Computed values

Compound	Case	Theory	Pore expansion, average in-plane shift of the nearest O atoms away from the guest [angstrom]
one CH4 molecule on a defect-free, unsupported hexagonal SiO2 bilayer membrane	in its well within the opening	r2SCAN+rVV10	0.07